Calculated properties

When a defect pair of N substituting for O and Hf substituting for Zr in monoclinic zirconia (charge +4, at a 3-fold site of O, C1 symmetry, atom: the defect's N, with 2 O, 1 Hf and 1 Zr as neighbours) is calculated with r²SCAN, the single-atom spring constant k_max along the stiffest direction with all other atoms clamped is 42.9 eV/Å², the intermediate principal value of the onsite force-constant tensor Φii (all other atoms clamped) is 29.5 eV/Å² and the on-site IFC (softest axis, other atoms fixed) is 4.95 eV/Å². We ran r²SCAN with a full core hole on an O atom (of a hydroxyl; neighbours Zn at 1.97 Å (which has 4 O), Zn at 2.08 Å (5 O), Zn at 2.21 Å (5 O); H at 0.976 Å; 0.98 Å from the defect) at interstitial H (charge +1; as a hydroxyl; nearest metals Zn at 2.4 Å, Zn at 2.5 Å, Zn at 2.5 Å, Zn at 2.7 Å and In at 3.2 Å) in a-In–Ga–Zn–O with cation ratio In:Ga:Zn = 1:1:4 (broadened by 1 eV, energy scale aligned to the experimental peak of ZnO) (remark: such values missed their lab check; a learned potential made the glass) and found that its oxygen K-edge XAS onset (0.25 Mb cross-section threshold) is 533.57 eV, its centroid energy of the O K-edge absorption spectrum between 528 and 548 eV is 539.11 eV, its E_peak (O K-edge XAS, peak 1 of 2) is 536.5 eV and its absorption peak position E_peak at the O K edge (peak 2 of 2) is 540.2 eV. We ran LDA on r²SCAN+rVV10 geometries on a free-standing (101) film of 5 cation layers cut from tetragonal (P42/nmc) HfO2 (indexed on a 3.6 × 3.6 × 5.2 Å cell, with 1 H2O taken up on each face per 45 Å² cell) (remark: the same calculation in r2SCAN+rVV10 missed its lab check; the bare film is only metastable) and found that its energy of adsorption on the initially bare film, per H2O (negative when energetically favoured) is -2.101 eV. We ran PBE0-D4//rev-vdW-DF2 on the sublimation Ga2(C11H23NO3)2(Me)2(s) → Ga2(C11H23NO3)2(Me)2(g) (C11H23NO3 has SMILES COCCN(CC(C)(C)[O-])CC(C)(C)[O-]) (P-1 molecular crystal, 1 f.u. per primitive unit cell, hypothetical packing using the Al analogue as template) (remark: the same calculation in rev-vdW-DF2 missed its lab check on differences between like compounds) and found that its static-lattice sublimation energy is 164.8 kJ/mol, its enthalpy change on sublimation at 298 K is 157.9 kJ/mol and its D4 dispersion correction to the static sublimation energy is 185.2 kJ/mol. We ran PW6B95-D3(BJ) on a saddle from the learned potential OrbMol-v2 on the gas-phase formation of Ir(C2H5)(CO)4 and ZnH(C2H5) from IrH(CO)4 and Zn(C2H5)2 via ligand exchange (remark: not checked against measurements; DFT didn't confirm this saddle) and found that its Eel(TS) − ΣE_el(isolated reactants) for the singlet path is 229.9 kJ/mol. When interstitial H in Cu2O [Pn-3m] (net spin 0 μB at charge +1 and 1 μB at charge 0, in a metastable form at charge 0) is calculated with r²SCAN (remark: one vibration describes it poorly; such values missed their lab check), the Huang–Rhys factor in charge state +1, starting from the geometry of charge state 0 is 27, the effective vibrational energy ħΩ of the charge +1 state along the +1/0 configuration coordinate is 15 meV and the effective vibrational energy ħΩ of the charge 0 state along the +1/0 configuration coordinate is 12 meV. We ran HSE06 (partly with r²SCAN force constants) + T-matrix on Co on Ge's site in zinc-blende GeSi [F-43m] (ordered model, neutral, 1 unpaired electron) (remark: not checked against measurements; leaves out scattering by the defect's spin or reorientation; rough, as its electronic state depends on the k-points; the real, disordered material conducts heat much less well) and found that its f_res,min from the phonon scattering phase shifts, sharp or broad resonance is 1.8 THz. We ran optB88-vdW//rev-vdW-DF2 on the reaction Ti(CH3CH(CH2)O)* → Ti* + CH3CH(CH2)O* on Si/Ti-terminated C54-TiSi2(131) (axes a < b < c) (remark: this method puts whole depositions too far uphill) and found that its surface reaction energy ΔE, each adsorbate in its own cell is 0.49 eV. We ran HISS on a defect pair of H in an interstitial position and In substituting for Zn in zinc oxide (net magnetization 1 μB (q = +1), 0 μB (q = 0), metastable geometry for q = 0) (remark: one charge is never the lowest (negative U); the pair isn't bound at some charges; such barriers missed their lab check, and real ones can be far lower) and found that its classical barrier to electron trapping by the defect in charge state +1, from configuration-coordinate curves is 0.02 eV, its Marcus barrier height for electron trapping at the defect with charge +1 is 0.03 eV, its classical hole-capture energy barrier from the crossing of the configuration-coordinate curves, initial charge 0 is 1.35 eV and its Marcus hole-capture barrier, q = 0 is 1.71 eV. When an O atom (bonded to 2 In and 2 Zn; 2.89 Å from the defect) at an O vacancy holding one H (charge -1; as H on metal; the missing O was bonded to 2 In and 1 Ga; nearest metals In at 2.0 Å, In at 2.1 Å, Ga at 2.1 Å, Zn at 2.7 Å and Zn at 3.2 Å) in a-In–Ga–Zn–O with cation ratio In:Ga:Zn = 2:1:1 is calculated with r²SCAN (remark: such values missed their lab check; a learned potential made the glass; it may ionize in a larger cell; metals trap two of the electrons, and in HSE06 such forms are almost never as stable as charge +1), the C_Q (e²qQ/h) of ¹⁷O is 1.38 MHz and the quadrupole asymmetry parameter η is 0.88. When substitutional O on the C site with added H near the SiO2/4H-SiC{0001} interface (in the 4H-SiC, 4.2 Å away from interface 1 with SiO2, Si face (0001)) is calculated with HISS (remark: one site in one model; not checked against measurements), the binding energy of H relative to a free H atom (positive if bound), charge state +2 before and after binding is -0.54 eV, the binding energy of H relative to a free H atom (positive if bound), charge state +1 before and after binding is 2.47 eV, the binding energy of H relative to a free H atom (positive if bound), charge state 0 before and after binding is 1.94 eV, the binding energy of H relative to the gas-phase atom (Fermi energy at the valence-band maximum of 4H-SiC, positive if favourable) is 1.13 eV, the energy released on binding a free H atom with the Fermi level in the middle of the 4H-SiC band gap is 2.23 eV and the BE w.r.t. free H atom (positive = bound, EF at 4H-SiC CB edge) is 2.30 eV. We ran HSE06 on r²SCAN geometries on an O atom (bonded to 2 In, 1 Ga and 1 Zn; 3.97 Å from the defect) at interstitial H (charge -1; as a hydroxyl; nearest metals Ga at 2.5 Å, Ga at 2.6 Å, Ga at 2.6 Å, In at 2.8 Å and In at 2.8 Å) in a-In–Ga–Zn–O with cation ratio In:Ga:Zn = 3:2:1 (remark: such values missed their lab check; a learned potential made the glass; it may ionize in a larger cell; metals trap two of the electrons, and in HSE06 such forms are almost never as stable as charge +1; includes a lasting rearrangement of the glass; the sign means little, as η is near 1) and found that its C_Q (e²qQ/h) of ¹⁷O is 2.76 MHz. We ran r²SCAN-D4/SMD//B3LYP-D4 on the aqueous cleavage of the Si-Br bond of Si(SiH3)3-Br (a cluster model of silicon after a halogen's etch) by water (4 further explicit waters, in pure water, an alternative to the lowest path found, direct path with no adduct) (remark: this method missed its lab check; rough, as a constrained structure stands in for a saddle) and found that its Gibbs free energy of activation ΔG‡ at 25 °C for the greatest climb from the reactants or any previously reached minimum is 37.9 kJ/mol. We ran r²SCAN on an In atom (bonded to 6 O; 3.69 Å from the defect) at interstitial H (charge -1; as a hydroxyl; nearest metals In at 2.4 Å, In at 2.7 Å, In at 2.7 Å, In at 3.0 Å and Ga at 3.2 Å) in amorphous In-Ga-Zn oxide (In:Ga:Zn = 3:1:1) (remark: not checked against measurements; a learned potential made the glass; the structure isn't a minimum in HSE06; it may ionize in a larger cell; metals trap two of the electrons, and in HSE06 such forms are almost never as stable as charge +1; without the cell's charged background, about 0.2 eV higher per unit of positive charge; with the core hole its sign may differ) and found that its initial-state In 1s core-level shift (CLS) from the mean In binding energy in the defect-free film is -0.09 eV and its initial-state In 1s core-level binding energy shift relative to the same atom in the defect-free structure is 0.14 eV. We ran r²SCAN on vacancy-assisted diffusion of substitutional N on C sites in diamond (carbon) (path: the lowest for long-range travel, charge -1) (remark: a change of spin could lower the barrier) and found that its migration barrier is 6.66 eV. We ran DD-PBE0 on HSE06 geometries on a defect pair of Cd substituting for Ga and Ca substituting for Ga in gallium nitride (charge +1, spin 3/2, about C1 symmetry, nucleus: Ga with 4 N at 1.92 to 1.96 Å, 1.96 Å from the atom with the most spin, the lower in isotropic coupling's size of 2 such) (remark: a state with opposed spins is lower; the ground state is unsure) and found that its ⁶⁹Ga quadrupolar coupling constant CQ is 21.0 MHz and its spin density integrated over the atom's Voronoi cell is -0.007 electrons. When Cl substituting for P in gallium phosphide (total spin moment of 0 μB in the +2 charge state and 1 μB in the +1 charge state) is calculated with HSE06 (remark: one charge is never the lowest (negative U); such energies were too low in their lab check), the Eem^vert (e⁻ capture, initial q = +2) is 0.57 eV, the vertical photoionization energy for electron emission from charge state +1 is 0.68 eV, the vertical luminescence energy for valence-band hole capture, initial defect charge +1 is 1.58 eV and the E_opt (vertical), hole photoionization to the valence band from charge +2 is 1.69 eV. When atomic Si on the N-terminated ε-TaN(10-11) surface (1.2 Si atoms per nm², energetically preferred site) is calculated with r²SCAN+rVV10 on rescaled rev-vdW-DF2 geometries (remark: the same calculation in rev-vdW-DF2 missed its lab check on pure metals), the adsorption energy of Si w.r.t. the bulk Si chemical potential, negative if exothermic is -0.34 eV. When the reaction Ru(tmm)(CO)3* + O* → Ru(tmm)(CO)2* + CO2* on Ru(10-15) precovered with 8.9 O per nm² (1.69 nm² cell, tmm: trimethylenemethane) is calculated with harmonic transition-state theory on rev-vdW-DF2 (remark: this method missed its lab check on clean surfaces' barriers; the layer rearranges into a higher form than its reference, and a lower one may exist; an adsorbed state may be short-lived; the layer rearranges into a lower form than its reference; the layer has a lower arrangement that the search missed; the barrier may be far too high, as the path may not begin at the reactant's lowest pose; the search may have missed a lower arrangement of the layer; the barrier may be too low, as DFT didn't follow the whole path; DFT didn't follow the whole path; may be too fast, as any rise to the separated fragments isn't counted), the 200 °C forward rate constant per site at unit coverages, log10(k/s⁻¹) is -4.2, the 300 °C forward rate constant per site at unit coverages, log10(k/s⁻¹) is -1.2 and the 400 °C forward rate constant per site at unit coverages, log10(k/s⁻¹) is 0.9. When F diffusion along the coincidence interface of Cu(111) with N-terminated WC-type TaN(0001) (matched at 4:3 surface cells, rotated by 30°, TaN strained by -0.6% and -0.6%) is calculated with RPBE (remark: the same calculation in r2SCAN missed its lab check; an idealized interface), the Em of the F–vacancy complex on Cu sites, ∥ [-101] is 0.63 eV and the Em of the F–vacancy complex on Cu sites, ∥ [1-21] is 0.63 eV. We ran DD-RSH-CAM on interstitial Ru in InAl3As4 [P-43m] (an ordered alloy) (remark: a lower state may be missing; this method missed its lab check on levels) and found that its ZPL energy for electron capture by the +1 charge state is 1.47 eV, its Franck-Condon shift dFC for capture of an electron by a center of charge +1 is 0.23 eV, its average phonon energy for electron capture in charge state +1 is 27 meV, its lower bound on the electron–phonon coupling strength (Huang–Rhys S) for electron capture at defect charge +1 is 8.6, its classical barrier for electron capture by multiphonon emission at a center of charge +1 is 1.69 eV and its luminescence peak if a centre of charge +1 captures an electron radiatively is 1.24 eV. We ran r²SCAN on r²SCAN+rVV10 geometries on an N atom (in C4H12N2Ti; bonded to 2 C and Ti, and to W of the surface) of the adsorbed product of the step Ti(NMe2)3* → Ti(NMe2)2* + NMe2* (earlier: Ti(NMe2)4 dissociates at its bond to NMe2) on pristine tungsten (110) substrate (at a coverage of 0.88/nm²) (remark: the product may have lower forms) and found that its Q_Bader of N (ground state) is -1.26 e, its Bader charge of N with the core hole (hole charge included) is -1.21 e and its increase in the adsorbate's Bader electron population with the core hole (an overestimate of the charge transfer) is 0.69. We ran LAK with a full core hole on r²SCAN geometries on an O atom (neighbours Ga at 1.84 Å (which has 4 O), Zn at 2.01 Å (3 O), Zn at 2.07 Å (4 O), In at 2.23 Å (6 O); 2.29 Å from the defect) at an O vacancy (charge +2; the missing O was bonded to 1 Ga and 2 Zn; nearest metals Zn at 2.0 Å, Ga at 2.4 Å, Zn at 2.7 Å, Zn at 2.8 Å and Ga at 3.3 Å) in a-In–Ga–Zn–O with cation ratio In:Ga:Zn = 2:1:3 (broadened by 1 eV, energy scale aligned to the experimental peak of ZnO) (remark: not checked against measurements; a learned potential made the glass; includes a lasting rearrangement of the glass) and found that its O K-edge XAS peak cross-section (1st of 3 peaks) is 0.94 Mb, its cross section at the 2nd of 3 maxima in the O K-edge NEXAFS is 1.05 Mb and its maximum cross-section of the 3rd of 3 peaks in the O K-edge absorption spectrum is 0.37 Mb. When an In atom (bonded to 6 O; 3.80 Å from the defect) at an O vacancy holding one H (charge -1; as H on metal; the missing O was bonded to 3 In and 1 Zn; nearest metals Zn at 1.7 Å, In at 1.9 Å, In at 2.7 Å, Zn at 3.1 Å and In at 3.2 Å) in amorphous In-Ga-Zn oxide (In:Ga:Zn = 5:1:6) is calculated with r²SCAN (remark: not checked against measurements; a learned potential made the glass; metals trap two of the electrons, and in HSE06 such forms are almost never as stable as charge +1; without the cell's charged background, about 0.2 eV higher per unit of positive charge; with the core hole its sign may differ), the initial-state In 1s core-level shift (CLS) from the mean In binding energy in the defect-free film is -0.58 eV and the initial-state In 1s core-level binding energy shift relative to the same atom in the defect-free structure is -0.14 eV. When the reaction (CH3)2NNH2* → N(CH3)2* + NH2* on Mo(110) precovered with 1.7 C6H6 per nm² (1.75 nm² cell) is calculated with harmonic transition-state theory on optB88-vdW//rev-vdW-DF2 (remark: the same calculation in rev-vdW-DF2 missed its lab check on clean surfaces' barriers; any barrier to entering the layer is left out; may be too fast, as any rise to the separated fragments isn't counted), the log10(sr) at 300 °C, with sr the reactive sticking coefficient without blocking by the layer is 0.0. We ran r²SCAN+rVV10 on an O vacancy near the interface of amorphous Al2O3 on SnO(001) (7.6 Å into the SnO from interface 2, at a site bonded to 4 Sn) (remark: one site in one model; not converged with the cell's size; the same calculation in HSE06 missed its lab check) and found that its effective correlation energy U_eff at charge state +1 is 0.21 eV. We ran TASK on r²SCAN+rVV10 geometries on the W(110)/wz-Al0.67Sc0.33N(0001)/W(110) heterostructure under short-circuit conditions (8 cation planes thick, ordered alloy with zigzag chains of the rarer cation, bcc W strained to fit the film, abrupt single-domain model, with 1/3 N removed for each outermost cation at its top interface, polarized away from the top interface) (remark: not checked against measurements) and found that its Φn(top interface) − Φn(stoichiometric top interface) is -0.05 eV. When the first intermediate in the aqueous cleavage of the Si-N bond of Si(CH3)(NH2)2-NHSiH3 (a cluster model of SiCN) by two HF (3 further explicit waters, etchant at 1 mol/L, its parts already together, associative path; at this point: adduct) is calculated with ωB97M-V/SMD//B3LYP-D4, the Si-N Wiberg bond order (bond to the leaving group) is 0.73, the intrinsic atomic orbital partial charge on the central silicon atom is 1.71 e, the IAO-derived partial atomic charge on the N being displaced is -1.16 e and the Si-F WBO (newly formed bond) is 0.47. We ran PBEsol on HSE06 geometries on a defect pair of Ga substituting for Al and Cl substituting for O in α-alumina (charge 0, spin 1/2, about C1 symmetry, nucleus: O with 3 Al at 1.81 to 1.91 Å, 2.47 Å from the atom with the most spin) (remark: this charge is never the stable one; the sign means little, as η is near 1) and found that its quadrupolar coupling constant χ of oxygen-17 is 2.47 MHz. When a Br atom (bonded to In of the surface; accepting an H bond from O) of reacted HBr (split into Br (on In) and H (on O)) on bixbyite-phase In2O3(111) after hydroxylation, with 3.4 OH/nm² in bridging positions (at a coverage of 0.56/nm²) is calculated with r²SCAN ΔSCF on r²SCAN+rVV10 geometries (remark: its lab check passed, but had no case like this; other products may be lower), the Br 3d5/2 binding energy (referenced to the vacuum level of the adsorbate-free surface, calibrated to one measured line) is 73.01 eV. When Ga substituting for Ti in TiAlN2 [No. 141] (atomically ordered alloy) is calculated with PBEsol on r²SCAN geometries (remark: not checked against measurements), the Ga impurity formation energy, referenced to bulk Ga and bulk Ti is 3.67 eV. When an O atom (bonded to 3 In; 3.10 Å from the defect) at an O vacancy holding one H (charge -1; as H on metal; the missing O was bonded to 4 In; nearest metals In at 1.9 Å, In at 1.9 Å, In at 2.2 Å, In at 2.7 Å and In at 3.9 Å) in a-In–Ga–Zn–O with cation ratio In:Ga:Zn = 4:1:1 is calculated with LAK on r²SCAN geometries (remark: such values missed their lab check; a learned potential made the glass; it may ionize in a larger cell; metals trap two of the electrons, and in HSE06 such forms are almost never as stable as charge +1), the C_Q (e²qQ/h) of ¹⁷O is 4.66 MHz.